Simulation summary

An O atom (bonded to 2 Ga and 1 Zn; 3.02 Å from the defect) at an O vacancy holding two H (charge +2; as one H on metal and a hydroxyl; the missing O was bonded to 1 In and 3 Zn; nearest metals Zn at 1.9 Å, In at 1.9 Å, Zn at 2.0 Å, Zn at 3.1 Å and Zn at 3.2 Å) in amorphous InGaZnO4 of low density (4.75 g/cm³) was studied in DFT (r2SCAN) (remark: not checked against measurements; a learned potential made the glass; without the cell's charged background, about 0.2 eV higher per unit of positive charge; with the core hole its sign may differ), where its initial-state chemical shift of the O 1s binding energy from its mean in the defect-free film equals 0.17 eV and its initial-state contribution to the O 1s binding energy shift, referenced to the same atom with no defect present equals 0.15 eV.